Calculated properties

rhombohedral Sb (space group No. 166), (10-10) biaxial strain, ε = -1.5% | DFT-PBEsol | computed band gap 0.00 eV; vs expt.: unstrained Sb (amorphous): band gap = 0.1 eV